Computed values

dissociation of adsorbed CH3CH2CH into adsorbed CH3CH2C and an adsorbed H atom on Al-terminated γ-TiAl(110) by RPBE//rev-vdW-DF2 -> activation energy (Ea) relative to the adsorbed reactant state 0.49 eV
cleavage of chlorine from surface-bound SiClCH3, with SiCH3 and Cl both staying adsorbed, on Mo3Si(110) terminated by silicon by RPBE//rev-vdW-DF2 -> activation energy (Ea) relative to the adsorbed reactant state 0.34 eV
CN_ad → Cad + N_ad on Si/Ti-terminated Ti5Si3(0001) by RPBE//rev-vdW-DF2 (remark: the program warned about an electronic state) -> activation energy (Ea) relative to the adsorbed reactant state 1.60 eV
SiH2N(C(CH3)(NCH3))(CH3)* + H* formation from SiH3N(C(CH3)(NCH3))(CH3)* on (100)-oriented, Co/Si-terminated CoSi by r2SCAN+rVV10//rev-vdW-DF2 (remark: the same calculation in rev-vdW-DF2 missed its lab check; it probably has a faster way to split; the slab's lower magnetic state isn't used) -> activation energy (Ea) relative to the adsorbed reactant state 0.06 eV, ETS − E(gas-phase reactant) -3.01 eV
the reaction Si(CH3)2(N(C(CH3)(NCH3))(CH3))* → Me-amd* + Si(CH3)2* on Ir(111), Me-amd: N,N'-dimethylacetamidinate by rev-vdW-DF2 (remark: this method missed its lab check) -> activation energy (Ea) relative to the adsorbed reactant state 0.30 eV
reaction CH3NCH(a) → CH3NC(a) + H(a) on RhSi(011) in the MnP structure with Si termination (axes b < a < c) by rev-vdW-DF2 (remark: this method missed its lab check) -> activation energy (Ea) relative to the adsorbed reactant state 1.19 eV
surface reaction SiF2CH3_ads → CH3_ads + SiF2_ads on CoSi2(111), Si termination by r2SCAN+rVV10//rev-vdW-DF2 (remark: the same calculation in rev-vdW-DF2 missed its lab check) -> activation energy (Ea) relative to the adsorbed reactant state 0.65 eV
the reaction RhCl(CO)2* → RhCl(CO)* + CO* on Rh(111) precovered with 11.9 H per nm², 1.01 nm² cell by rev-vdW-DF2 (remark: this method missed its lab check on clean surfaces' barriers) -> activation energy (Ea) relative to the adsorbed reactant state 0.17 eV, ETS − E(gas-phase reactant) -2.61 eV, transition-state energy relative to that on the clean surface, both referenced to the gas phase 0.67 eV
cleavage of fluorine from surface-bound AlH(CH3)2F, with AlH(CH3)2 and F both staying adsorbed, on RuAl(100) terminated by aluminum by rev-vdW-DF2 (remark: this method missed its lab check) -> activation energy (Ea) relative to the adsorbed reactant state 0.53 eV
CH3CH2CH3* dissociation into CH3CH2CH2* + H* on ScSi(010) (Sc/Si termination, c < a < b setting) by rev-vdW-DF2 (remark: this method missed its lab check; the program warned about an electronic state) -> activation energy (Ea) relative to the adsorbed reactant state 1.19 eV, ETS − E(gas-phase reactant) 0.68 eV
cleavage of chlorine from surface-bound SiClCH3, with SiCH3 and Cl both staying adsorbed, on TaSi2(10-12) terminated by silicon by RPBE//rev-vdW-DF2 -> activation energy (Ea) relative to the adsorbed reactant state 0.53 eV
dissociation of adsorbed SiH2I2 into adsorbed SiHI2 and an adsorbed H atom on Ni-terminated δ-Ni2Si(100) (axes b < a < c) by rev-vdW-DF2 (remark: this method missed its lab check; an adsorbate has partly split; it probably has a faster way to split) -> activation energy (Ea) relative to the adsorbed reactant state 0.17 eV
surface reaction cyclo[C(CH(CH3)2)CH2CH2CH(CH3)CHCH](a) → cyclo[C(CH(CH3)2)CH2CH2C(CH3)CHCH](a) + H(a) on the Ru(0001) facet by optB88-vdW//rev-vdW-DF2 (remark: the same calculation in rev-vdW-DF2 missed its lab check) -> activation energy (Ea) relative to the adsorbed reactant state 0.68 eV
the reaction CH3N(CH3)CH2CHN(CH2)CH3* → CH3N(CH3)CH2CHN(CH2)CH2* + H* on Si-terminated NiSi2(111) by rev-vdW-DF2 (remark: this method missed its lab check; the barrier may be too low, as DFT didn't follow the whole path) -> activation energy (Ea) relative to the adsorbed reactant state 0.85 eV
the reaction SiH2N(CH3)2* → SiHN(CH3)2* + H* on Si-terminated hexagonal MoSi2(10-11) by rev-vdW-DF2 (remark: this method missed its lab check; the surface itself rearranges) -> activation energy (Ea) relative to the adsorbed reactant state 0.04 eV
the reaction Mo((CH3)3CN)2(N(CH3)2)2* → Mo(CH3C(CH2)(CH3)N)((CH3)3CN)(N(CH3)2)2* + H* on Mo(321) precovered with 5.4 Al per nm², 1.67 nm² cell by optB88-vdW//rev-vdW-DF2 (remark: the same calculation in rev-vdW-DF2 missed its lab check on clean surfaces' barriers) -> activation energy (Ea) relative to the adsorbed reactant state 0.78 eV, ETS − E(gas-phase reactant) -2.25 eV
the reaction Sc(Me-amd)Cp2* → Sc(cyclo[CCHCHCHCH])(Me-amd)(Cp)* + H* on Al/Sc-terminated Al3Sc(111), Me-amd: N,N'-dimethylacetamidinate by rev-vdW-DF2 (remark: this method missed its lab check; a lower path, on which other bonds change too, may exist) -> activation energy (Ea) relative to the adsorbed reactant state 1.08 eV, ETS − E(gas-phase reactant) -0.18 eV
dissociation of adsorbed CH3CCH2 into CH2CCH2* and H* on Si-terminated t-WSi2(112) (tetragonal) by optB88-vdW//rev-vdW-DF2 (remark: the same calculation in rev-vdW-DF2 missed its lab check) -> activation energy (Ea) relative to the adsorbed reactant state 1.26 eV
cleavage of iodine from surface-bound SiFI3, with SiFI2 and I both staying adsorbed, on NbSi2(10-12) terminated by silicon by r2SCAN+rVV10//rev-vdW-DF2 (remark: the same calculation in rev-vdW-DF2 missed its lab check) -> activation energy (Ea) relative to the adsorbed reactant state 0.28 eV, ETS − E(gas-phase reactant) -0.46 eV
the reaction NO* → N* + O* on Ni/Si-terminated NiSi(010) (axes b < a < c) by RPBE//rev-vdW-DF2 -> activation energy (Ea) relative to the adsorbed reactant state 0.21 eV
the reaction Rh(CH3)(CO)2* → Rh(CO)2* + CH3* on Al/Rh-terminated RhAl(110) by r2SCAN+rVV10//rev-vdW-DF2 (remark: the same calculation in rev-vdW-DF2 missed its lab check) -> activation energy (Ea) relative to the adsorbed reactant state 0.41 eV
TaN(10-11) surface reaction Ta(NH2)I* → Ta(NH)I* + H* (ε phase, N-terminated slab) by optB88-vdW//rev-vdW-DF2 (remark: the same calculation in rev-vdW-DF2 missed its lab check) -> activation energy (Ea) relative to the adsorbed reactant state 0.91 eV
the reaction Ti(N(CH3)2)4* → Ti(N(CH3)2)3* + N(CH3)2* on Si-terminated C54-TiSi2(111) precovered with 8.8 Cl per nm², 1.82 nm² cell by rev-vdW-DF2 (remark: this method missed its lab check on clean surfaces' barriers; the surface itself rearranges; an adsorbed state may be short-lived; only a state on top of the layer, and a chemisorbed one may have been missed; the layer rearranges into a higher form than its reference, and a lower one may exist; may include a further rebuilding of the surface; only an estimate, as no saddle converged) -> activation energy (Ea) relative to the adsorbed reactant state 0.76 eV
the reaction (Cp)* → cyclo[CCHCHCHCH]* + H* on Al-terminated θ-CuAl2(001) by RPBE//rev-vdW-DF2 (remark: a much lower path may exist) -> activation energy (Ea) relative to the adsorbed reactant state 1.53 eV